Compound	Symmetry	Case	Method	Result
Mg2Ge3O8	C2/m, monoclinic	temp. 300 K	r²SCAN	lattice thermal conductivity (a) 14 W/(m K); lattice thermal conductivity (b) 19 W/(m K); lattice thermal conductivity (c) 25 W/(m K)
bismuth zinc oxyborate (Bi2ZnB2O7)	Pba2, orthorhombic	-	r²SCAN	largest shear thickness coupling k2 1.6 %; largest clamped film e31f 0.43 C/m²; largest harvesting figure 1.5 GPa